Computed values

formula	symmetry	system	method	avg. 1NN radial relaxation around the defect (+ outward, − inward) [Å]	maximum host-atom displacement Δr_max [Å]
vacancy-ordered double perovskite Br6PtRb2	Fm-3m, #225	neutral vacant platinum site (Va_Pt), 36-atom host supercell	PBE	0.163	0.163